1. p(2×2) asymmetric-dimer reconstruction of clean Si(100), I atom (bonded to Si, and to Si of the surface) of intact adsorbed SiI4, coverage 0.85 per nm²: PBEsol ΔSCF on r²SCAN+rVV10 geometries (remark: its lab check passed, but had no case like this; at best metastable, as a reacted form is lower) E$_B$(I 3d5/2) (adsorbate-free surface E$_{vac}$ = 0, calibrated to one experimental line) 625.52 eV
2. amorphous Al$_2$O$_3$ with 7.2 OH groups/nm², I atom (bonded to Hf, and to Al of the surface) of intact adsorbed HfI4, coverage 0.90 per nm²: HSE06 ΔSCF on r²SCAN+rVV10 geometries (remark: its lab check passed, but had no case like this; one small patch, and a learned potential made the glass; the surface is metastable, as it has a lower form; a bond of the surface opens) E$_B$(I 3d5/2) (adsorbate-free surface E$_{vac}$ = 0, calibrated to one experimental line) 624.00 eV
3. Mo(110) slab with a p(2×1) array of O adatoms in threefold-coordinated hollows (½ monolayer), I atom (bonded to C, and to 2 Mo of the surface) of intact adsorbed EtI, coverage 0.89 per nm²: PBEsol ΔSCF on r²SCAN+rVV10 geometries (remark: its lab check passed, but had no case like this) I 3d5/2 BE (vs. E$_F$, one-point calibration to experiment) 620.51 eV
4. bare RuAl(110), I atom (in I3Ti; bonded to Ti, and to Al and 2 Ru of the surface) of reacted TiI4 (split into I3Ti (on Al and Ru) and I (on Al and Ru)), coverage 1.00 per nm²: RPBE ΔSCF on r²SCAN+rVV10 geometries (remark: its lab check passed, but had no case like this; other products may be lower) I 3d5/2 BE (vs. E$_F$, one-point calibration to experiment) 619.90 eV